[GGA-PBEsol] individual In atom on the (10-10) surface of Ru: distance to the closest Ru atom at the transition state for the easiest surface hop = 2.61 Å, z_TS − z_top(clean) for the lowest-barrier hop = 1.81 Å, q_Bader(TS), lowest-barrier hop = 0.32 e, magnitude of the adatom's Hirshfeld magnetic moment (spin only) at the easiest hop's transition state = 0.00 Bohr magnetons